Calculated properties

## Sc3SnO [P4/mbm], (100) surface, 9.2 Å film
MGGAC results
work function: 2.72 eV

## tetragonal WTi₃C₄ (100) [I4/mmm], 10.7 Å thick
HSE12s results
work function: 3.79 eV